## Zn3Te2Se in Cc
an optimally tuned hybrid (PBE-based, with a spin-orbit correction) results
calculated direct–fundamental bandgap difference (optimally tuned hybrid functional): 0.00 eV

## Sr$_{2}$ZnAsP in Cmc2$_{1}$, No. 36
r2SCAN results
r2SCAN electronic dielectric constant: 8.69

## Hf2Ta3B6 in Cmmm
r2SCAN results
mass density: 13.04 g/cm^3
energy relative to the most stable decomposition products: 82 meV atom⁻¹
cohesive energy: 7.54 eV atom⁻¹
D(E$_{F}$): 0.18 per eV per atom

## double perovskite Ca$_{2}$MgTeO$_{6}$(1 1 1) surface
r2SCAN+rVV10 results
specific surface energy: 1.8 J/m²

## Ca$_{3}$Au$_{2}$Bi$_{2}$ in Cmmm, No. 65, neutral vacant Bi site, bismuth chemical potential at its upper limit
r2SCAN results
formation energy: 1.3 eV

## Ta$_{5}$Sb$_{4}$ in I4/m, No. 87
r2SCAN results
r2SCAN full-QHA average linear CTE at room temperature: 8.9 ppm/K
absolute ratio of negative- to positive-Grüneisen mode contributions to thermal expansion at room temperature, calculated with r²SCAN: 0.00 %

## Sc3SiTe2 in C2/m
r2SCAN results
modulus of elasticity in shear: 45 GPa
Young's modulus E: 111 GPa

## Ca$_{16}$CoSi$_{7}$O$_{32}$ in P1, No. 1
r2SCAN0 results
cell volume per atom: 12 Å^3/atom

## Th$_{2}$PdSi$_{3}$(1 1 1) surface in Fmmm, No. 69
r2SCAN+rVV10 results
specific surface energy: 1.5 J/m²

## CuGa$_{5}$O$_{8}$(3 1 1) surface in F$\bar{4}$3m, No. 216
r2SCAN results
specific surface energy: 1.0 J/m²

## BaMn$_{2}$Ge$_{2}$ in I4/mmm, No. 139
r2SCAN results
modulus of elasticity in shear: 46 GPa
Young's modulus E: 109 GPa

## wurtzite-derived Zn$_{2}$PN$_{3}$(1 0 0) surface
r2SCAN results
r2SCAN-calculated energy of nondissociative adsorption of H$_{2}$: -0.14 eV

## CoGa$_{3}$ in P4$_{2}$/mnm, No. 136
r2SCAN results
magnetic moment per atom: 0.0 μB/atom

## CoNb$_{3}$S$_{6}$ in P6$_{3}$22, No. 182
r2SCAN results
mass density: 5.04 g/cm^3
energy relative to the most stable decomposition products: -14 meV atom⁻¹
cohesive energy: 5.38 eV atom⁻¹
D(E$_{F}$): 0.37 per eV per atom
observed: density 5.14 g/cm³ (X-ray)

## HfWO$_{4}$ in P2/c, No. 13
r2SCAN results
heat of formation: -2.8 eV atom⁻¹

## Ba$_{8}$W$_{16}$SiO$_{51}$(TeO$_{3}$)$_{7}$ in Cm, No. 8
r2SCAN results
mass density: 6.62 g/cm^3
energy relative to the most stable decomposition products: 18 meV atom⁻¹
cohesive energy: 5.87 eV atom⁻¹

## Nb2P4O15 in P21
r2SCAN results
B$_{0}$: 40 GPa

## AgRh$_{2}$S$_{4}$ in Fd$\bar{3}$m, No. 227
r2SCAN results
energy cost of the most favourable interchange of two atoms of different species: 1.63 eV

## RbNiAsO$_{4}$ in R$\bar{3}$, No. 148
r2SCAN+U results
heat of formation: -1.7 eV atom⁻¹

## Pt$_{8}$Ga in I4/mmm, No. 139
r2SCAN results
mass density: 19.90 g/cm^3
energy relative to the most stable decomposition products: 8 meV atom⁻¹
cohesive energy: 5.57 eV atom⁻¹
D(E$_{F}$): 1.00 per eV per atom

## CaNi4O8 in R-3m
r2SCAN+U results
mass density: 4.32 g/cm^3
energy relative to the most stable decomposition products: 24 meV atom⁻¹

## MgFe$_{2}$O(PO$_{4}$)$_{2}$ in Pnma, No. 62
r2SCAN+U results
modulus of elasticity in shear: 45 GPa
Young's modulus E: 114 GPa

## Ba2Nb5O9 in P4/mmm
PBEsol results
mass density: 6.99 g/cm^3
energy relative to the most stable decomposition products: -6 meV atom⁻¹
D(E$_{F}$): 0.17 per eV per atom

## VGe$_{2}$ in P6$_{2}$22, No. 180
PBEsol results
modulus of elasticity in shear: 113 GPa
Young's modulus E: 271 GPa